formula & case & functional & remark & result \\
\hline
polar o-phase (Pca21) ZrO₂ (100) film with 6 layers of metal ions and vacuum on both sides & polarization along c, 1×2 supercell of 51 Å², unpassivated, 1 Ta on Zr sites and 1 N on O sites, dopants in the first subsurface cation layer & r2SCAN on r2SCAN+rVV10 geometries & not checked against measurements; the doped film is only metastable & solution energy, taking up monoclinic TaON and giving off monoclinic ZrO₂ 0.340 eV per Ta; change in E_vac(dopant side) − E_vac(far side) due to doping -0.07 eV \\
isolated slab with 6 metal-atom layers built from bulk P42/nmc Hf₀.₅Zr₀.₅O₂ in the (101) orientation & indexed on a 3.6 × 3.6 × 5.2 Å cell, Hf and Zr in alternate planes, bare, doped with 1 Ta for Hf and 1 N for O per 45 Å² cell, dopants in the second cation layer & PBEsol on r2SCAN+rVV10 geometries & not checked against measurements; the doped film is only metastable & solution energy, taking up monoclinic TaON and giving off monoclinic HfO₂ 0.298 eV per Ta; change in E_vac(dopant side) − E_vac(far side) due to doping -1.02 eV \\